Within DFT-HSE06, Ge1 Nb2 (I4/mcm) is found to have an average DOS within approximately ±0.2 eV of the Fermi level of 0.477 states/eV per atom. Al4 As4 B3 Sb3 (R3m) was studied in PET-MAD-S 1.6 (machine-learned potential), where its bulk elastic modulus equals 74 GPa. Within optB88-vdW, Au2 Cu1 Pb1 Se4 (I-42m) is found to have an average DOS within approximately ±0.2 eV of the Fermi level of 0.581 states/eV per atom. Ca1 La2 Zn6 (P6/mmm) ([0001] axis strained uniaxially by -1.5%) was studied in DFT-PBEsol, where its cell volume per atom equals 21.4 Å³/atom. HfZr6In (Amm2) was studied in HSE12s, where its average DOS within approximately ±0.4 eV of the Fermi level equals 0.998 states/eV per atom. Within DFT-r2SCAN, O6 Pt1 Sb2 Sr1 (R3) (remark: doubtful: it relaxed to a cell whose proportions differ from the given one's by over 8%) is found to have a cell volume per atom of 17.1 Å³/atom. As3 C3 I3 (R-3c) (pressurized to 3 GPa) was studied in HSE06+D3, where its a equals 8.964 Å, its c-axis lattice parameter equals 19.88 Å, its calculated density equals 4.620 g/cm3, its mean nearest-neighbour (NN) spacing equals 1.917 Å and its average of the 2 shortest interatomic distances from the As site equals 1.833 Å. Within DFT (LDA), Al2 Co3 Si1 (P-3m1) is found to have an E<sub>f</sub> of -0.68 eV per atom. Co1 Mg2 Sn1 (P6<sub>3</sub>/mmc) was studied in MS-PBEl (remark: doubtful: it includes the strain energy of another functional's geometry), where its E<sub>f</sub> equals -0.10 eV per atom. Within MACE-MPA-0 (machine-learned potential), In7NAs3Bi3 (R3m) (remark: without LO-TO splitting) is found to have a highest Γ-point phonon frequency of 468 cm^-1. Ag1 Co3 Ti8 (P4/mmm) was studied in DFT-r2SCAN, where its a equals 2.987 Å, its c-axis lattice parameter equals 20.31 Å, its calculated density equals 6.119 g/cm3 and its mean nearest-neighbour (NN) spacing equals 2.650 Å. Cd3 Hg1 Te4 (Pmm2) was studied in DFT-HSE06, where its E<sub>f</sub> equals -0.51 eV per atom. Cu1 In2 Sb1 Se2 (I-4m2) was studied in DFT-HSE06, where its computed E<sub>g</sub>^dir equals 0.262 eV. Within PBEsol+DMFT, Li1 Ni3 (I4/mmm) is found to have a largest screened d-shell local moment in the paramagnetic phase of 0.290 Bohr magnetons, a largest unscreened (instantaneous) d-shell local moment of 1.007 Bohr magnetons and a m*/m<sub>band</sub> of 2.184. O2 Si1 (P2<sub>1</sub>2<sub>1</sub>2<sub>1</sub>) (biaxially strained by -1% in the (001) plane) was studied in DFT-r2SCAN, where its hole effective mass (harmonic mean over directions) equals 1.879 m_e. Pt3 Se6 Te2 V1 (P3m1) ([11-20] axis strained uniaxially by -2%) was studied in SCAN+rVV10 (remark: doubtful: the cells may differ in a second way, such as a distortion that only some of them made, so their differences needn't come from the stated change), where its average DOS within approximately ±0.4 eV of the Fermi level equals 0.289 states/eV per atom. Bi2 Cu2 O4 S1 Se1 Sn1 (Cmcm) was studied in DFT-PBEsol, where its cell volume per atom equals 14.8 Å³/atom. Fe1 I1 O6 Rb1 (P312) was studied in MACE-MPA-0 (machine-learned potential), where its cell volume per atom equals 18.0 Å³/atom. Within BEEF-vdW, Pd3Sb2 (Ibam) is found to have an average DOS within approximately ±0.2 eV of the Fermi level of 0.410 states/eV per atom. Within DFT-r2SCAN, Pd1 Ru1 Y1 (Imma) is found to have an E<sub>f</sub> of -0.54 eV per atom. Within r²SCAN+D3(BJ)-ATM, C<sub>7</sub>H<sub>5</sub>Br<sub>2</sub>NO<sub>2</sub> (P-1) (pressurized to 3 GPa) (remark: doubtful) is found to have an electron effective mass m* of 4.93 m_e. Within DFT-HSE06, Mg1 P1 Rb1 (P4/nmm) is found to have a bulk elastic modulus of 27 GPa. Within PET-OMat-S (machine-learned potential), Al9 Cu4 Ni2 (P-3m1) is found to have a modulus of rigidity (Hill average) of 65.15 GPa, a Young's modulus (Voigt–Reuss–Hill average) of 164.2 GPa, an elastic stiffness c11 of 202.0 GPa, an elastic stiffness c12 of 83.33 GPa, an elastic stiffness c13 of 51.35 GPa and an elastic stiffness c33 of 250.0 GPa. Within DFT-r2SCAN, Sc9In2GaN3 (P-3m1) is found to have an E<sub>f</sub> of -1.30 eV per atom. Cl6 Gd1 In1 (C2/c) was studied in rev-vdW-DF2, where its net spin moment equals 0.88 μB/atom. Within DFT-r2SCAN, Cd2 Ge2 O7 Zn1 (P-42<sub>1</sub>m) is found to have a cell volume per atom of 13.4 Å³/atom. Within DFT-PBEsol, PtCu5Al (R3m) is found to have a cell volume per atom of 12.5 Å³/atom. Br6 Mg1 Sb1 Tl1 (P312) (pressurized to 2 GPa) was studied in v2-sregTM, where its hole effective mass (harmonic mean over directions) equals 1.823 m_e. fluorite-type SnO<sub>2</sub> (Fm-3m) was studied in MS-B86bl, where its E<sub>f</sub> equals -1.29 eV per atom. Experimentally, SnO2 (tetragonal, P42/mnm) has a formation enthalpy of -580.7 kJ/mol (298 K). Within vdW-DF, Mg1 Se1 Sn1 Te1 (P6<sub>3</sub>mc) (remark: doubtful: it includes the strain energy of another functional's geometry) is found to have an E<sub>f</sub> of -0.71 eV per atom. Ba2 Ca1 O9 Ru3 (R-3m) was studied in SevenNet-l3i5 (machine-learned potential), where its elastic stiffness c44 equals 3.92 GPa and its Poisson's ratio (Voigt–Reuss–Hill average) equals 0.426. Cu2 S5 Sr2 U1 (C2/m) ([001] axis strained uniaxially by +1%) was studied in HISS, where its net spin moment equals 0.20 μB/atom.